Simulation summary

crystal; symmetry; case; theory; calculated bandgap [eV]
ordered MgAgAs₀.₅P₀.₅; P4/nmm; 2 + 2 superlattice; GGA-PBEsol; 0.00
ordered In₀.₇₅Ga₀.₂₅Se₀.₅S₀.₅; Pm; -; PBEsol+D3(BJ); 0.85
Ti2Co4IrPt; P4/mmm; 1 + 1 superlattice; HSE; 0.00
ordered IrSn₀.₅Ge₀.₅; Pbcm; 2 + 2 superlattice; r²SCAN; 0.00
Nb-W compound NbW₃; Immm; -; HSE; 0.00
Ta-Nb-Ga compound TaNbGa; I4mm; -; PBEsol+SOC; 0.00
GeNi₃Te₂; -; 2D form, two layers, turned 180°, Te over Te; LDA+SOC; 0.00
CoFe₆MnNi₂Pd₂; Pm; 1 + 1 superlattice; HSE12; 0.00
cobalt(II) selenide; -; 2D form, two layers, turned 180°, Se over Se; HSEsol; 0.00
CsAuSe; Cmcm; -; DD-RSH-CAM; 3.30
CoRhIn4; Pmmm; 2 + 2 superlattice; vdW-DF3-opt2; 0.00
SnPbTe2; P-3m1; 3 + 3 superlattice; r²SCAN+rVV10; 0.00